r2SCAN+D3(BJ)-ATM gives Ba4YLu3O10 (C2) a ΔH_mix relative to Ba2Lu2O5 (Ima2) and Ba2Y2O5 (Ima2) of -2.239 meV per atom.